Calculated properties

At the harmonic transition-state theory on rev-vdW-DF2 level, the cyclo[CH2CH2CH2CH2CH2CH2](a) → cyclo[CH2CH2CH2CH2CH2CH](a) + H(a) step on a RuAl(100) slab with Al termination (remark: this method missed its lab check on barriers) shows a log10(k_1/s⁻¹), forward step, T = 200 °C of -1.4, a log10(k_1/s⁻¹), forward step, T = 300 °C of 1.0, a log10(k_1/s⁻¹), forward step, T = 400 °C of 2.6, a log10 of the backward rate constant in site⁻¹ s⁻¹ at 300 °C and unit coverages of 1.6 and a base-10 logarithm of the reactive sticking coefficient at 300 °C of -10.5.
At the rev-vdW-DF2//r2SCAN+rVV10 level, bis(ethylbenzene)molybdenum adsorbed on a full inhibitor layer of acetic acid (bound by AcOH + OH* → C2H3O2* + H2O; 3.4 per nm²), less one molecule per cell, on a-SiO2 with an OH site density of 4.1 sites/nm² (1.45 nm² cell) (remark: not checked against measurements; a structure isn't fully relaxed; one patch of a glass that a learned potential made; the slab has a lower form) shows an energy change on adsorption of the intact molecule (negative if bound) of -0.57 eV.
According to optB88-vdW//r2SCAN+rVV10, the reaction aniline → NHPh* + H* (by N-H scission) on monoclinic ZrO2(-111), hydroxylated (4.5 bridging OH per nm²) (1.33 nm² cell) (remark: r2SCAN+rVV10 missed its lab check on barriers) has a transition-state energy relative to the separated reactants of -0.71 eV.
At the HSE06 level, substitutional Cl at the O site in amorphous InGaZnO4 quenched at 3 K/ps (mean over sites, Fermi level at the conduction band minimum, against ½Cl2 and ½O2) (remark: a learned potential made the glass; not checked against measurements; some of its traps are shallow in r2SCAN, and may ionise in a larger cell) shows an E_form, charge state -1 of 3.44 eV.
At the optB88-vdW//rev-vdW-DF2 level, the reaction Ru(cyclo[C(CHCH3)CHCHCHCHCH])(CH2CHCHCH2)* → Ru(CH2CHCHCH2)* + cyclo[C(CHCH3)CHCHCHCHCH]* on Ru(10-11) (remark: the same calculation in rev-vdW-DF2 missed its lab check; a bond is so stretched that an adsorbate may be little more than its pieces; no saddle, and the path may rise further) shows an energy of the highest point on the proposed path relative to the adsorbed reactant of 0.16 eV.
At the harmonic transition-state theory on RPBE//rev-vdW-DF2 level, the dissociation of Mo(NH3)F6* into MoF6* and NH3* on Mo/N-terminated β-Mo2N(001) shows a log10(k_1/s⁻¹), forward step, T = 200 °C of 5.8, a log10(k_1/s⁻¹), forward step, T = 300 °C of 7.4 and a log10(k_1/s⁻¹), forward step, T = 400 °C of 8.4.
According to r2SCAN+rVV10, the etch step *ReBr2 + *Br → ReBr3(g) (the Re is an adatom, and takes Br from the terrace) on (0001) surface of rhenium carrying 1.0 Br per nm² on the terrace (1.05 nm² cell) (remark: not checked against measurements; the initial surface has a lower form) has a surface reaction energy before product desorption of 1.13 eV and an energy of reaction forming the adsorbed product, lowest-energy structure found of 0.88 eV.
According to transition-state theory on r2SCAN+rVV10, Hf(NO3)4 adsorbed on OH- and NH-terminated β-Si3N4(0001) (6.0 OH/nm², 6.0 NH/nm²) (1.50 nm² cell, gas at 10 Pa) (remark: not checked against measurements; includes a surface proton's move; the slab has a lower form) has a log10 θ_eq of the intact molecule at 250 °C, neglecting reactions of 0.0.
According to rev-vdW-DF2, the reaction WCl2* + H* → WCl* + HCl* on W(110) (remark: this method puts whole depositions too far uphill) has a reaction energy with each species adsorbed separately of 2.45 eV.
At the PBEsol level, randomly placed interstitial H atoms in WSi2 in I4/mmm (12.2 per 100 lattice sites) shows a mass density of 9.65 g/cc and a relative volume difference from the pristine crystal with the same number of sites (uncertain by 0.5 percentage points or more) of 3.3 %.
According to transition-state theory on rev-vdW-DF2//r2SCAN+rVV10, the reaction HfCp(NMe2)3 → Hf(C5H5)(NMe2)2* + NMe2* (HfCp(NMe2)3 = (cyclopentadienyl)tris(dimethylamido)hafnium) at a full inhibitor layer of methanesulfonic acid (bound by MeSO3H → CH3SO3* + ½ H2; 5.4 per nm²) on bare Cu(111) surface (1.48 nm² cell, gas at 10 Pa) (remark: not checked against measurements; a lower path may exist; a surface atom is drawn up, over an unknown barrier; an inhibitor lifts off the surface, over an unknown barrier; an unconfirmed saddle; includes a rearrangement of the surface; the inhibitors move aside, over an unknown barrier; the reference layer relaxed to a lower form; with estimated vibrations) has a log10 of the forward rate constant from the adsorbed state (s⁻¹) at 250 °C of -4.7.
According to scalar-relativistic PBE0, an isolated neutral S–Xe atom pair (lowest electronic state found, relative to the separate atoms) (remark: not checked against measurements) has an E_int at R = 2 Å of 2.098 eV, an E_int at R = 2.2 Å of 0.819 eV, an E_int at R = 2.4 Å of 0.551 eV, an E_int at R = 2.6 Å of 0.610 eV, an E_int at R = 2.8 Å of 0.270 eV and an E_int at R = 3 Å of 0.108 eV.
According to transition-state theory on HSE06-D3(BJ)//r2SCAN+rVV10, the reaction PH2* → PH* + H* (decomposition of an adsorbed fragment; the group's H moves to a surface Si atom that is two bonds from its site, and its P atom bonds to a surface Si atom that is bonded to its site) at the two atoms of one dimer (Si-PH2 and Si-H) on otherwise clean Si(001)-2×1, with one Ge atom just under the site (2.36 nm² cell) (remark: r2SCAN+rVV10 missed its lab check on barriers; a bare dimer is flat rather than buckled in some state) has a log₁₀ of the first-order rate constant for barrier crossing at 400 °C, in s⁻¹ of 5.7, a log₁₀ of the first-order rate constant for barrier crossing at 600 °C, in s⁻¹ of 7.3, a log₁₀ of the first-order rate constant for barrier crossing at 800 °C, in s⁻¹ of 8.3 and a log₁₀ of the first-order rate constant for barrier crossing at 1000 °C, in s⁻¹ of 9.0.
At the HSE06 on r2SCAN+rVV10 geometries level, the P21/c monoclinic phase of ZrO2 with Sr dopants at 3.12% of cation sites and charge-neutralizing O vacancies at 1.56% of sites (clamped to the polar phase's (001) plane at -1% biaxial strain, in its own lowest orientation, one quasi-random Zr31SrO63 cell) (remark: not checked against measurements) shows a total energy difference with respect to the Pca2_1 ferroelectric film of -37.4 meV per formula unit.
According to r2SCAN+rVV10, one W atom on free-standing pristine graphene, at 6% biaxial tension (at the transition state for passing through) has a distance from the sheet's mid-plane of 0.04 Å, a W Bader charge of 1.68 e, a d_min(W–C) of 1.99 Å and a sheet deformation energy of 10.52 eV.
According to r2SCAN+rVV10 with PBEsol's Born charges and ε∞, anatase TiO2 ((101) film at +3% biaxial strain, space group C2/m, the ideal anatase cell's axes, single domain at 0 K and fixed strain) (remark: this method missed its lab check) has an out-of-plane dielectric constant between fields of ±1 MV/cm of 44.1, an out-of-plane polarization change ΔP_⊥ under an applied field of 1 MV/cm of 3.82 μC/cm2 and an out-of-plane W_st at 1 MV/cm of 1.90 J/cm³.
According to r2SCAN+rVV10, the etch step HCl(g) → Cl (on 1 Ni) + H (on 1 O) (HCl splitting its H-Cl bond, starting over Ni and O) on pristine NiO(100) surface (1.38 nm² cell) (remark: not checked against measurements; no Hubbard U; no saddle was found) has an E_TS − E_IS of 0.00 eV.
According to rev-vdW-DF2//r2SCAN+rVV10, H2O on substrate-free graphene (coverage 0.77 per nm², intact) has an adsorption energy, negative when adsorption is favourable of -0.11 eV.
According to r2SCAN+rVV10, a vacancy of O at the 180° domain wall on (100) in tetragonal PbTiO3 (with a and b clamped to SrTiO3, charge +2, defect at (0.5, 0, 0.5) of the non-polar parent's cell, one defect per 65 Å² of wall, wall moving held flat) (remark: not checked against measurements) has an E_b of the pristine domain wall (same wall area) of 0.317 eV.
According to RPBE, aluminum-on-rhenium-site plus rhenium monovacancy pair in tetragonal Re2Al in I4/mmm (remark: the same calculation in r2SCAN missed its lab check on diffusion in compounds; a lower path may exist) has an activation energy for migration along [001] of 4.11 eV and a c-axis diffusion activation energy Q, E_f + E_m, stoichiometric composition at 300 °C of 6.92 eV.
According to r2SCAN-D4//ωB97X-D3(BJ), the gas-phase ion-pair dissociation e⁻ + RhOBr2 → RhOBr⁺ + Br⁻ + e⁻ (remark: not checked against measurements; a ground state's spin is unsure) has a thermodynamic threshold energy at 0 K of 8.90 eV.
At the PBEsol level, interstitial F in a stack of amorphous HfO2 between Ti3AlC(001) electrodes (1.7 Å from the electrode's outer plane at interface 1, 7.2×10¹³ per cm²) (remark: one site in one model) shows a Bader charge transfer from defect to electrode, in electrons gained by the electrode of -0.29 and a Bader charge on F of -0.80 e.
At the r2SCAN on HSE06 geometries level, the C-N pair (C_Si–N_i) in Si (charge 0, spin 1/2, about C1 symmetry, nucleus: C with 4 Si at 1.91 to 2.01 Å, part of the defect, 1.91 Å from the atom with the most spin) (remark: in a test radical the isotropic part was over 25% off the all-electron value) shows an A_iso(¹³C) of 37.5 MHz and an anisotropic ¹³C HFC A_aniso (A∥ = A_iso + 2A_aniso) of 2.49 MHz.
At the r2SCAN level, an In atom (neighbours O at 2.05, 2.12, 2.13, 2.14 and 2.20 Å; nearest metal In at 3.12 Å; 2.82 Å from the defect) at an O vacancy (charge +1; the missing O was bonded to 3 In; nearest metals In at 2.1 Å, In at 2.3 Å, In at 2.4 Å, In at 2.8 Å and Ga at 3.7 Å) in a-InGaO (In:Ga = 3:1) (remark: not checked against measurements; a learned potential made the glass; it may ionize in a larger cell; this method's Ga and In couplings were 30 to 70% too small in two measured radicals; the isotropic part lacks core polarization; this form is never the stable one in HSE06) shows an isotropic hyperfine constant A_iso of ¹¹⁵In of 168 MHz, a weakest principal hyperfine coupling to the indium-115 nucleus of 165 MHz, a principal value of A(¹¹⁵In) with the second-largest magnitude of 166 MHz and a principal value of A(¹¹⁵In) with the largest magnitude of 173 MHz.